| Compound | Symmetry | System | Functional | net atomic charge of Pb from Bader analysis, defect charge state +2 [e] | net atomic charge of Pb from Bader analysis, defect charge state +1 [e] | net atomic charge of Pb from Bader analysis, defect charge state 0 [e] |
|---|---|---|---|---|---|---|
| ordered Mg₀.₅Zn₀.₅O | Pmc2₁, No. 26 | Pb-on-Zn substitution, atomically ordered alloy | r²SCAN | 1.96 | 1.56 | 1.26 |